Computed values

r2SCAN+rVV10 gives a top Si atom (originally bonded to 4 O) carrying 1 CF3COO (the surface has 1 H on its O atoms) on a-SiO2 with 1.4 free OH/nm² (1.45 nm² supercell) (remark: one patch of a glass that a learned potential made; the site is in a strained three-membered ring; the surface is metastable, as it has a lower form) a net Bader charge on the Si atom of 3.35 e, a Q_Bader(ligands, total) of -0.87 e, an outward displacement Δz of the silicon atom of -0.31 Å, a shortest Si–surface bond length of 1.59 Å and a number of surface bonds retained by the Si atom of 2.